First-principles data

r²SCAN+rVV10 run on hydroxylated (101) face of α-cristobalite SiO2 with 4.9 OH nm⁻² present as single silanols, band of the Si-O stretch of OH bonded to Si (mixed with the motion of the slab's own bonds; bend of OH bonded to Si; 5 modes per cell) at the reacting site before the step O-Ru(C5H5)* + HCOOH → O-Ru(O2CH)* + CpH (earlier: RuCp2 binds at O-H and loses Cp as CpH), simulation cell of 1.6 nm² (remark: not checked against measurements) finished: infrared intensity (per cell, field normal to the surface) = 290 km/mol
DFT-PBEsol run on β-Si3N4(0001) with 6.0 NH2 and 6.0 NH per nm², band of the Si-N stretch of NH2 bonded to Hf and Si (one mode per cell) at the reacting site after the step N-Hf(NH2)(NMe2)2* + NH3 → N-Hf(NH2)2(NMe2)* + HNMe2 (earlier: Hf(NMe2)4 binds at N-H and loses NMe2 as HNMe2, then NH3 replaces the grafted group's NMe2 with NH2, releasing HNMe2), 1.5 nm² cell (remark: not checked against measurements; another conformer than in r2SCAN+rVV10; the product may have lower forms) finished: infrared intensity (per cell, field normal to the surface) = 45 km/mol
r²SCAN+rVV10 run on Si(110) surface with all other sites capped by H, band of the Si-H stretch of SiH bonded to Ge and two Si (one mode per cell) at the reacting site after the step PH3(g) → PH2* + H* (at two bonded surface atoms (bare Ge and bare Ge)), simulation cell of 1.3 nm² (remark: not checked against measurements; the product may have lower forms) finished: infrared intensity (per cell, field normal to the surface) = 6.8 km/mol
DFT-PBEsol run on Al2O3 (amorphous, surface OH: 7.2 nm⁻²), band of the bend of OH bonded to three Al (the lower in wavenumber of 2 such; one mode per cell) at the reacting site before the step O-H* + HfCl4 → O-HfCl3* + HCl, simulation cell of 1.1 nm² (remark: not checked against measurements; one small patch, and a learned potential made the glass; other bonds also changed, which the equation doesn't show; rough, from few k-points) finished: infrared intensity (per cell, summed over both in-plane directions) = 470 km/mol